## Ba3Ag (Immm)
DFT-r2SCAN results
ΔH_f: -0.1 eV per atom

## YPtZn (P-62m)
DFT-r2SCAN results
ΔH_f: -1.0 eV per atom

## monoclinic TlNpS2O8 (C2/m)
DFT-r2SCAN results
ΔH_f: -1.9 eV per atom

## orthorhombic CoLa3O7 (Cmcm)
r2SCAN+U results
ΔH_f: -2.8 eV per atom

## orthorhombic LiMnPO4·H2O (Pna21)
r2SCAN+U results
ΔH_f: -2.1 eV per atom

## monoclinic Ti2TlBr6 (C2/m)
r2SCAN+U+rVV10 results
ΔH_f: -1.3 eV per atom

## hexagonal AuNaK4P2 (P63/mmc)
r2SCAN+rVV10 results
ΔH_f: -0.5 eV per atom

## monoclinic Mo3CsO9 (C2/m)
r2SCAN+U results
ΔH_f: -2.0 eV per atom